* substitutional Cl on the O site in amorphous In-Zn-O (In:Zn = 1:2), O site, d(O–Zn) = 1.92, 1.99, 2.08 Å and d(O–In) = 2.10 Å in the defect-free cell: hybrid DFT (HSE06) (remark: a learned potential made the glass; not checked against measurements; one site in one model) Fermi level, counted upwards from the conduction band minimum, at which the ion takes two electrons and parts into a neutral O vacancy and a distant ion (charge +1) 0.57 eV
* interstitial O near the interface of amorphous Al2O3 on amorphous SiO2, 0.1 Å into the amorphous SiO2 from interface 2, bonded to 1 Al + 1 O at charge +1, bonded to 3 Al at charge -2, Fermi level at the VBM of amorphous Al2O3, against O2 molecules: HISS (remark: one site in one model; not converged with the cell's size; not checked against measurements) formation energy (charge +1) -1.22 eV
* the reaction Rh(CH2CHCHCH2)(Cp)* → Rh(CH2CHCHCH)(Cp)* + H* on Rh(111) precovered with 12.7 H per nm², 1.57 nm² cell: RPBE//rev-vdW-DF2 energy of the transition state relative to the gas-phase reactant 1.73 eV
* initially adsorbate-free bixbyite Y2O3(111) with 1.5 O per nm² swapped for S, reaction O(surface) + 1/2 S2(g) → S(surface) + 1/2 O2(g), 1.94 nm² surface cell: r²SCAN+rVV10 (remark: not checked against measurements) mean reaction energy (from zero up to this coverage) 1.42 eV
* interstitial H near the interface of h-BN on monolayer WSe2, 3.3 Å into the h-BN from interface 2, bonded to 1 N at charge +1, bonded to 2 B at charge -1, Fermi level at the VBM of monolayer WSe2, against H2 molecules: HSE06+D3(BJ) (remark: one site in one model; includes a wider rearrangement of the stack; not converged with the cell's size; not checked against measurements) formation energy (charge +1) 0.44 eV, formation energy (charge 0) 2.63 eV, formation energy (charge -1) 3.27 eV
* interstitial H in amorphous In-Ga-Zn oxide (In:Ga:Zn = 2:1:3), 162-atom sample no. 4, Fermi level at the conduction band minimum, against ½H2: HISS (remark: a learned potential made the glass; not checked against measurements) formation energy at the most stable site (charge -1, counting only the hydride at -1) 0.44 eV
* bare MgO(100) surface, one impact of a neutral 15 eV Ar atom, incident along the normal, aimed at a point 0.1 Å from the middle of the widest gap between the top atoms, on a line that passes 1.40 Å from O at the top and 1.45 Å from Mg at the top, slab at 0 K, depths below the host's highest atom, negative above it: r²SCAN molecular dynamics (remark: one trajectory, not a mean) distance from the projectile to its nearest atom (at 74 fs) 2.48 Å, distance from the projectile to its nearest atom (at 107 fs) 2.44 Å, distance from the projectile to its nearest atom (at 125 fs) 2.59 Å, distance from the projectile to its nearest atom (at 138.7 fs) 3.04 Å, distance from the projectile to its nearest atom (at 151.8 fs) 3.63 Å, distance from the projectile to its nearest atom (at 164.9 fs) 4.28 Å
* Pt(111) (clean surface), ordered monolayer of the amine C4H11N (R-NH2 → RNH2*, R = butyl), coverage 4.28 molecules nm⁻², 2 per surface cell: r²SCAN+rVV10 on rev-vdW-DF2 geometries (remark: this kind of calculation missed its lab check; such changes were mostly too negative) change in work function on coating -3.48 eV
* CHCCHC_ad → 2 CHC_ad on Ir(100): rev-vdW-DF2 C-C distance in the transition state (breaking bond) 1.84 Å, magnitude of the transition state's imaginary frequency (rigid slab) 372 cm-1, net Bader charge on the adsorbate in the transition state -0.74 e, zero-point correction to the forward barrier -0.09 eV
* MgZn3Se4 [P-43m], Ir on Mg's site, an ordered alloy: DD-RSH-CAM lowest stable charge -1 e
* aqueous oxidation of the Ge-Ge bond of GeH3-GeH3 (a cluster model of germanium) by peracetic acid with HF, extra explicit H2O: 3, etchant: 1 M and preassociated, oxidation: single-step: LC-ωPBE-D3(BJ)/SMD//B3LYP-D4 (remark: this method missed its lab check; B3LYP-D4 and ωB97M-V disagree, so the saddle may be misplaced; ωB97M-V's barriers for Ge and SiGe are far above those from measured etch rates) Gibbs energy barrier at 25 °C (largest rise from the reactants or any minimum reached first) 183.1 kJ/mol, log10 of the Eyring rate per bond in s⁻¹ (25 °C, 1 mol/L of preassociated etchant) -19.3
* the reaction SiH2I2* → SiH2I* + I* on Si-terminated tetragonal MoSi2(112) precovered with 5.6 I per nm², 1.24 nm² cell: optB88-vdW//rev-vdW-DF2 (remark: the same calculation in rev-vdW-DF2 missed its lab check on clean surfaces' barriers; the barrier may be far too high, as the path may not begin at the reactant's lowest pose; the surface itself rearranges; the layer rearranges into a higher form than its reference, and a lower one may exist; the search may have missed a lower arrangement of the layer) energy of the transition state relative to the gas-phase reactant 0.75 eV